First-principles data

Crystal, Symmetry, System, Method, Calculated band gap Eg [eV]
LaB2, "I4/mmm, no. 139", at the lattice parameters of LaC2, r2SCAN, 0.00
Ti2TaMoSi4, "Pmm2, no. 25", +0.75% equibiaxial strain in (001), WC, 0.00